{"compound": "rutile TiO2", "space_group": "P42/mnm", "system": "Co on Ti's site, charge -1, spin 2, about D2h symmetry, nucleus: Ti with 6 O at 1.94 to 1.99 Å, 3.55 Å from the atom with the most spin, mean of 4 alike", "method": "r²SCAN on HSE06 geometries", "remark": "hardly checked against measurements for such a metal; the ground state is unsure; in a test radical the isotropic part was over 25% off the all-electron value", "⁴⁷Ti isotropic hyperfine coupling constant [MHz]": -0.17, "⁴⁷Ti anisotropic hyperfine coupling b (A∥ = a + 2b) [MHz]": -0.20}